Simulation summary

monoclinic hafnia, carbon replacing oxygen paired with lanthanum replacing hafnium, 3-fold Hf-coordinated O site, mean distance 2.08 Å, total magnetic moment 0 μB for q = +3 and 1 μB for q = +2
functional: DD-r²SCAN
remark: it has rearranged away from the named sites; the host also self-traps holes; such values missed their lab check
E_em for hole capture at q = +2 (vertical, if radiative): 1.81 eV
vertical valence-band-to-defect transition energy, initial charge +3: 4.78 eV